Computed values

Within r2SCAN, rhombohedral Cu2Ir3 (space group No. 166) is found to have a DOS at E_F of 0.77 per eV per atom. monoclinic FeMn3Nb2 (space group No. 5) was studied in r2SCAN, where its bulk modulus K equals 127 GPa.